| formula | system | method | remark | elastic modulus C11 [GPa] | elastic modulus C22 [GPa] | elastic modulus C33 [GPa] | elastic modulus C23 [GPa] | elastic modulus C13 [GPa] | elastic modulus C12 [GPa] |
|---|---|---|---|---|---|---|---|---|---|
| polar Pca2₁ ZrO2 with cation-site fractions of 3.12% Sc and 3.12% Nb | stress-free, one quasi-random Zr30ScNbO64 cell, single domain, axis 1 the long one and 3 along the polarization as counted from fluorite | r²SCAN | not checked against measurements | 345 | 384 | 378 | 124 | 98 | 130 |